DFT results

1T-tin diselenide (space group P-3m1), isolated sheet, 1 layer | PBEsol+D3 | energy of cleavage 0.38 J m-2
6H-PbI2 (space group P3m1), sheet, 1 layer | PBE+D3(BJ) | energy of cleavage 0.20 J m-2